{"formula": "(01-12) facet of InF3", "case": "reaction In* + 3 F* + Si(CH3)3(OCH3)(g) → In vacancy + InF2(OCH3)(g) + SiF(CH3)3(g) at a top In atom (originally bonded to 6 F), 1.17 nm^2 surface supercell", "xc": "rev-vdW-DF2//r2SCAN+rVV10", "remark": "r2SCAN+rVV10 missed its lab check on which materials etch", "overall reaction energy, normalised to the number of atoms removed [eV]": 4.03}
{"formula": "4H-silicon carbide", "sg": "P6_3mc", "case": "carbon interstitial adjacent to a hydrogen interstitial (C_i–H_i), 4H polytype, charge 0, spin 1/2, about Cs symmetry, nucleus: C with 1 C at 1.40 Å and 2 Si at 1.77 to 1.78 Å, part of the defect and with the most spin", "xc": "r2SCAN on HSE06 geometries", "remark": "in a test radical the isotropic part was over 25% off the all-electron value", "¹³C isotropic hyperfine parameter a_iso [MHz]": 87.7, "¹³C anisotropic hyperfine parameter b (A∥ = a + 2b) [MHz]": 57.7}
{"formula": "atomic F on I-precovered Ir(111) (2.9 I/nm²)", "case": "cell cross-section 1.03 nm^2", "xc": "optB88-vdW//rev-vdW-DF2", "remark": "the same calculation in rev-vdW-DF2 missed its lab check on clean surfaces", "adsorption energy E_ads (negative = bound) [eV]": -3.87, "adsorption energy relative to that on the clean surface (positive = destabilized) [eV]": -0.25}
{"formula": "neutral Sr atom interacting with a neutral Sn atom in vacuum", "case": "head-on impact, CM-frame energies, lowest electronic state obtained", "xc": "scalar-relativistic r2SCAN", "remark": "not checked against measurements", "distance of closest approach at 1 eV [Å]": 2.339, "distance of closest approach at 3 eV [Å]": 2.147, "distance of closest approach at 10 eV [Å]": 1.839, "distance of closest approach at 30 eV [Å]": 1.540, "distance of closest approach at 100 eV [Å]": 1.214, "distance of closest approach at 300 eV [Å]": 0.940}
{"formula": "HF2⁻-induced cleavage in water of the Si-Si bond in the SiH-Si dimer of a silicon cluster model (a nine-atom Si(100) cage plus H caps)", "case": "3 extra explicit H2O, [etchant] = 1 M, associative pathway", "xc": "ωB97M-V/SMD//B3LYP-D4", "remark": "this method missed its lab check; no saddle was found, so a constrained structure stands in for it", "ΔG(TS2, Si–Si cleavage) vs. separated reactants at 25 °C [kJ/mol]": 69.8}
{"formula": "W-site Ru in amorphous W2N", "case": "avg. over sites", "xc": "PBEsol on r2SCAN geometries", "remark": "not checked against measurements; a learned potential made the glass", "substitutional formation energy referenced to bulk Ru and bulk W [eV]": -0.07}
{"formula": "reaction Ti(CH3CH(CH2)CH3)CpCl2* → Ti(CH3C(CH2)CH3)CpCl2* + H* on Al-terminated Al3Ti(110)", "xc": "optB88-vdW//rev-vdW-DF2", "remark": "this method puts whole depositions too far uphill", "ΔrE for separately adsorbed species [eV]": 0.45}
{"formula": "an adatom of Li on free-standing monolayer h-BN", "xc": "DFT-HSE06", "remark": "the conduction band edge is a weakly bound state; such values missed their lab check", "donor ionization energy (+/0) [eV]": 2.51}
{"formula": "low-density a-InGaZnO4 (ρ = 5.24 g/cm³)", "case": "O atom (neighbours Ga at 1.87 Å (which has 4 O), Zn at 1.97 Å (3 O), In at 2.17 Å (5 O), Zn at 2.34 Å (3 O); 2.69 Å from the defect) at interstitial H (charge -1; as H on metal; nearest metals Zn at 1.6 Å, Zn at 1.8 Å, Zn at 3.3 Å, Ga at 3.4 Å and Ga at 3.7 Å)", "xc": "LAK ΔSCF on r2SCAN geometries", "remark": "not checked against measurements; a learned potential made the glass; usually not the lowest form at this charge; without the cell's charged background, about 0.2 eV higher per unit of positive charge", "O 1s core-level shift (CLS) from the mean O binding energy in the pristine film [eV]": -0.44}
{"formula": "diamond cubic silicon", "sg": "Fd-3m", "case": "boron substitutional adjacent to the vacancy (B_Si–V_Si), charge +1, C3v symmetry, local vibrational mode: the only one, 2-fold degenerate", "xc": "DFT-r2SCAN", "KE(defect B)/KE(mode)": 0.78, "largest single-atom fractional contribution to the mode kinetic energy among the 3 Si neighbors 2.04 Å away from the B of the defect": 0.07, "squared amplitude of the normalized mass-weighted eigenvector on a Si atom 2.04 Å from the defect B, 2nd largest of 3 such values": 0.07, "squared amplitude of the normalised mass-weighted eigenvector on a Si atom 2.04 Å from the defect B, 3rd largest of 3 such values": 0.07}
{"formula": "rhodium metal", "sg": "Fm-3m", "case": "freestanding 1.35 nm (110) film, 10-layer slab", "xc": "DFT-r2SCAN", "remark": "not checked against measurements; magnetic here, unlike the bulk, perhaps spuriously", "energy ΔE above the bulk crystalline phase (T = 0 K) [eV/atom]": 0.330, "effective surface energy γ_eff at 0 K (excess energy per nominal area) [J/m²]": 2.59}
{"formula": "bare a-Al2O3", "case": "surface Al atom (bonded to 3 O, and to S of the adsorbate; level with the adsorbate-free surface's top heavy atom) beside reacted H2S (split into SH (on Al) and H (on O)), adsorbed at a surface density of 0.90 × 10¹⁴ per cm²", "xc": "HSE06 ΔSCF on r2SCAN+rVV10 geometries", "remark": "its lab check passed, but had no case like this; one small patch, and a learned potential made the glass; its calibration, in a metal, may not carry over; other products may be lower", "Al 2p3/2 XPS binding energy referred to the vacuum level of the surface before adsorption and calibrated to a single measured peak [eV]": 79.54}